Computed values

formula & space group & method & energy of mixing from TaAsO5 and NbAsO5 in the Pnma structure [meV/atom] \\
\hline
TaNbAs2O10 & Pmc21 & PBE & -0.083 \\